DFT-PBEsol gives hexagonal lithium antimonide (P6_3/mmc) (+3.6% biaxial strain in the (0001) plane, other dimensions held) a frequency of the lowest Γ-point optical mode (negative values denote imaginary frequencies) of 49.21 cm^-1, a mean clamped-ion dielectric constant of 8.414 and a mean long-wavelength refractive index of 2.901. MACE-MPA-0 (machine-learned potential) predicts that Cd2SnPbP3Bi (P1) has a Hill shear modulus of 8.94 GPa, a VRH-averaged elastic modulus E of 24.70 GPa, a Poisson's ratio (Hill) of 0.382, a polycrystalline longitudinal sound velocity of 2.811 km s⁻¹, a polycrystalline transverse sound velocity of 1.228 km s⁻¹ and a ΘD (elastic) of 133.1 K. DFT-PBEsol predicts that V2WN3 (P3) (+2% biaxial strain in the (0001) plane) has an atomic volume of 9.9 Å^3/atom. DFT (LDA) gives BaNiCu2 (R3m) (+2% biaxial strain in the (0001) plane) a DOS within ~0.2 eV of EF of 0.568 states/eV per atom and an avg. Fermi velocity vF of 4.915 10⁵ m/s.